Task: estimate the r²SCAN result for CsO2Sm in No. 194 (remark: 4f levels left out).
Answer: gap slope with pressure 12.1 meV/GPa, calculated gap slope with log volume -0.96 eV, calculated least direct gap slope with log volume -1.02 eV and hydrostatic bulk modulus 79.5 GPa

Q: What does r²SCAN+U give for Mg30MnO32Ti in No. 123?
A: The gap slope with pressure is 40.1 meV/GPa, the calculated gap slope with log volume is -6.67 eV, the log moment slope with log volume is 0.02 and the hydrostatic bulk modulus is 166 GPa.

Q: What does r²SCAN+U give for Bi2MnScO6 in C2/c?
A: The gap slope with pressure is -12.3 meV/GPa, the calculated gap slope with log volume is 1.11 eV, the calculated least direct gap slope with log volume is 0.42 eV, the log moment slope with log volume is 0.21 and the hydrostatic bulk modulus is 90.5 GPa.

Q: What does r²SCAN+U give for Ca2CrTaO6 in P21/m?
A: The gap slope with pressure is -2.7 meV/GPa, the calculated gap slope with log volume is 0.49 eV, the log moment slope with log volume is 0.21 and the hydrostatic bulk modulus is 181 GPa.

Q: What does r²SCAN+U give for ClMn3Na2O14P4Rb in No. 15?
A: The gap slope with pressure is 7.3 meV/GPa, the calculated gap slope with log volume is -0.43 eV, the calculated least direct gap slope with log volume is -0.16 eV, the log moment slope with log volume is 0.04 and the hydrostatic bulk modulus is 59.1 GPa.

Task: estimate the r²SCAN+U result for CoF6Hf in No. 148.
Answer: gap slope with pressure 10.2 meV/GPa, calculated gap slope with log volume -0.09 eV, calculated least direct gap slope with log volume 0.23 eV, log moment slope with log volume 0.00 and hydrostatic bulk modulus 8.6 GPa

Task: estimate the r²SCAN result for LaO3Y in No. 74.
Answer: gap slope with pressure 34.2 meV/GPa, calculated gap slope with log volume -4.52 eV, calculated least direct gap slope with log volume -4.52 eV and hydrostatic bulk modulus 132 GPa

Task: estimate the r²SCAN result for BaO4SnSr in No. 63.
Answer: gap slope with pressure 73.0 meV/GPa, calculated gap slope with log volume -8.57 eV, calculated least direct gap slope with log volume -8.57 eV and hydrostatic bulk modulus 117 GPa

Q: What does r²SCAN+U give for spinel In2MnO4?
A: The gap slope with pressure is 5.0 meV/GPa, the calculated gap slope with log volume is -0.75 eV, the calculated least direct gap slope with log volume is -0.75 eV, the log moment slope with log volume is 0.03 and the hydrostatic bulk modulus is 150 GPa.

Task: estimate the r²SCAN+rVV10 result for BaGaBi in P3m1.
Answer: gap slope with pressure -2.4 meV/GPa, calculated gap slope with log volume 0.09 eV, calculated least direct gap slope with log volume 0.20 eV and hydrostatic bulk modulus 36.5 GPa

Q: What does r²SCAN+rVV10 give for LaMnSe3 in No. 14?
A: The gap slope with pressure is -33.1 meV/GPa, the calculated gap slope with log volume is 1.45 eV, the calculated least direct gap slope with log volume is 1.47 eV, the log moment slope with log volume is 0.27 and the hydrostatic bulk modulus is 43.8 GPa.

Task: estimate the r²SCAN+U result for CrMn3O24P6 in No. 146.
Answer: gap slope with pressure 15.7 meV/GPa, calculated gap slope with log volume -1.18 eV, calculated least direct gap slope with log volume -1.21 eV, log moment slope with log volume 0.39 and hydrostatic bulk modulus 75.0 GPa

Q: What does r²SCAN+U give for MgNi2AsO6 in P1?
A: The gap slope with pressure is 2.1 meV/GPa, the calculated gap slope with log volume is -0.40 eV, the calculated least direct gap slope with log volume is -0.63 eV, the log moment slope with log volume is 0.48 and the hydrostatic bulk modulus is 187 GPa.

Q: What does r²SCAN give for ZrSnO4 in Cmmm?
A: The gap slope with pressure is 32.1 meV/GPa, the calculated gap slope with log volume is -6.60 eV, the calculated least direct gap slope with log volume is -6.60 eV and the hydrostatic bulk modulus is 206 GPa.

Q: What does r²SCAN give for kröhnkite-type Na2Cd(SeO4)2·2H2O?
A: The gap slope with pressure is 45.9 meV/GPa, the calculated gap slope with log volume is -1.78 eV, the calculated least direct gap slope with log volume is -2.90 eV and the hydrostatic bulk modulus is 38.7 GPa.

Task: estimate the r²SCAN result for Dy3CuSiS7 in P63 (remark: 4f levels left out).
Answer: gap slope with pressure -29.3 meV/GPa, calculated gap slope with log volume 2.20 eV, calculated least direct gap slope with log volume 1.70 eV and hydrostatic bulk modulus 75.1 GPa

Q: What does r²SCAN+rVV10 give for Sb2Se4V in No. 12?
A: The gap slope with pressure is -82.6 meV/GPa, the calculated gap slope with log volume is 1.82 eV, the calculated least direct gap slope with log volume is 2.06 eV, the log moment slope with log volume is 0.13 and the hydrostatic bulk modulus is 22.1 GPa.

Q: What does r²SCAN+rVV10 give for cristobalite-like GeSe2 in No. 122?
A: The gap slope with pressure is -188 meV/GPa, the calculated gap slope with log volume is 3.86 eV, the calculated least direct gap slope with log volume is 0.87 eV and the hydrostatic bulk modulus is 20.5 GPa.

Q: What does r²SCAN+U give for Bi3FeO7 in No. 4?
A: The gap slope with pressure is -20.6 meV/GPa, the calculated gap slope with log volume is 2.09 eV, the calculated least direct gap slope with log volume is 2.09 eV, the log moment slope with log volume is 0.06 and the hydrostatic bulk modulus is 101 GPa.

Task: estimate the r²SCAN+rVV10 result for C9H5N3S in No. 2.
Answer: gap slope with pressure -102 meV/GPa, calculated gap slope with log volume 1.20 eV, calculated least direct gap slope with log volume 1.06 eV and hydrostatic bulk modulus 11.8 GPa

Q: What does r²SCAN+rVV10 give for C11H12N2O in No. 4?
A: The gap slope with pressure is -80.3 meV/GPa, the calculated gap slope with log volume is 1.00 eV, the calculated least direct gap slope with log volume is 0.92 eV and the hydrostatic bulk modulus is 12.4 GPa.

Q: What does r²SCAN+U give for MnO4Ti in No. 13?
A: The gap slope with pressure is 13.8 meV/GPa, the calculated gap slope with log volume is -3.13 eV, the calculated least direct gap slope with log volume is -3.09 eV, the log moment slope with log volume is 0.51 and the hydrostatic bulk modulus is 227 GPa.

Q: What does r²SCAN+U give for CoO6Sr3Y in No. 167?
A: The gap slope with pressure is 5.5 meV/GPa, the calculated gap slope with log volume is -0.67 eV, the calculated least direct gap slope with log volume is -0.88 eV and the hydrostatic bulk modulus is 121 GPa.

Task: estimate the r²SCAN result for KMoO5Sb in No. 14.
Answer: gap slope with pressure -71.3 meV/GPa, calculated gap slope with log volume 1.87 eV, calculated least direct gap slope with log volume 2.27 eV and hydrostatic bulk modulus 26.2 GPa

Task: estimate the r²SCAN+rVV10 result for GeKLaSe4 in No. 4.
Answer: gap slope with pressure -89.4 meV/GPa, calculated gap slope with log volume 2.03 eV, calculated least direct gap slope with log volume 1.02 eV and hydrostatic bulk modulus 22.7 GPa

Q: What does r²SCAN+rVV10 give for K2Se6Y2Zr in No. 12?
A: The gap slope with pressure is -55.1 meV/GPa, the calculated gap slope with log volume is 1.83 eV, the calculated least direct gap slope with log volume is 0.60 eV and the hydrostatic bulk modulus is 33.2 GPa.

Q: What does r²SCAN give for O6PdSr2Te in No. 12?
A: The gap slope with pressure is 31.2 meV/GPa, the calculated gap slope with log volume is -3.55 eV, the calculated least direct gap slope with log volume is -3.55 eV and the hydrostatic bulk modulus is 114 GPa.

Q: What does r²SCAN give for NaPb2IO6 in P21/c?
A: The gap slope with pressure is 24.2 meV/GPa, the calculated gap slope with log volume is -1.54 eV, the calculated least direct gap slope with log volume is -0.85 eV and the hydrostatic bulk modulus is 63.6 GPa.

Task: estimate the r²SCAN+U result for F6InTiZn in No. 15.
Answer: gap slope with pressure -8.7 meV/GPa, calculated gap slope with log volume 0.28 eV, calculated least direct gap slope with log volume 0.26 eV, log moment slope with log volume -0.01 and hydrostatic bulk modulus 32.2 GPa

Q: What does r²SCAN give for Ca2LuO6Ru in No. 14?
A: The gap slope with pressure is -4.7 meV/GPa, the calculated gap slope with log volume is 0.75 eV, the calculated least direct gap slope with log volume is 0.86 eV, the log moment slope with log volume is 0.11 and the hydrostatic bulk modulus is 160 GPa.

Q: What does r²SCAN give for MoN4Sr2Zn in No. 59?
A: The gap slope with pressure is 5.6 meV/GPa, the calculated gap slope with log volume is -0.57 eV, the calculated least direct gap slope with log volume is -0.27 eV and the hydrostatic bulk modulus is 102 GPa.

Task: estimate the r²SCAN+U result for AsNiO6Zn2 in No. 15.
Answer: gap slope with pressure 9.9 meV/GPa, calculated gap slope with log volume -1.71 eV, calculated least direct gap slope with log volume -1.77 eV, log moment slope with log volume 1.23 and hydrostatic bulk modulus 173 GPa